DFT results

hexagonal ErPt2Al3 (space group #191) by r2SCAN -> density 10.20 g/cm³, energy above competing phases -20 meV/atom, states at Fermi level 0.30 per eV per atom
monoclinic Na2Mg2NiAl22Ti2O41 (space group #12) by r2SCAN -> density 3.60 g/cm³, energy above competing phases 30 meV/atom, cohesive energy 6.23 eV/atom
tetragonal MgNiN (space group #131) by r2SCAN -> density 4.51 g/cm³, energy above competing phases 113 meV/atom, cohesive energy 4.12 eV/atom, states at Fermi level 0.31 per eV per atom
monoclinic EuSb11As12Te35I (space group #8) by r2SCAN+rVV10 -> density 6.07 g/cm³, energy above competing phases 34 meV/atom, cohesive energy 2.76 eV/atom
orthorhombic Y2Ni2O7 (space group #74) by r2SCAN -> density 5.77 g/cm³, energy above competing phases 65 meV/atom, cohesive energy 5.63 eV/atom
cubic SrTiO3 (space group #221) by r2SCAN+rVV10 -> density 5.15 g/cm³, cohesive energy 6.61 eV/atom; vs expt.: density 5.122 g/cm³ (293 K)
trigonal BaLa11 (space group #164) by r2SCAN+rVV10 -> density 6.01 g/cm³, cohesive energy 4.04 eV/atom, states at Fermi level 1.10 per eV per atom
cubic SnWO4 (space group #198) by PBEsol -> density 6.24 g/cm³, energy above competing phases 48 meV/atom
GdTiTaO6 (space group Pnc2) by r2SCAN -> density 7.42 g/cm³, energy above competing phases 9 meV/atom, cohesive energy 7.20 eV/atom
trigonal CsPt3In5Ga (space group #164) by r2SCAN+rVV10 -> density 8.55 g/cm³, energy above competing phases 53 meV/atom, cohesive energy 4.03 eV/atom, states at Fermi level 0.43 per eV per atom
MgTa2O4 (space group Pnnm) by r2SCAN -> density 9.63 g/cm³, energy above competing phases 48 meV/atom, cohesive energy 6.86 eV/atom
tetragonal LaInAs (space group #129) by r2SCAN+rVV10 -> density 6.45 g/cm³, energy above competing phases 54 meV/atom, cohesive energy 4.48 eV/atom, states at Fermi level 0.30 per eV per atom